* Nb<sub>6</sub>PtAl in Pm-3, silicon incorporated on the aluminum sublattice, substitution level 1/4: GAM substitution energy -1.47 eV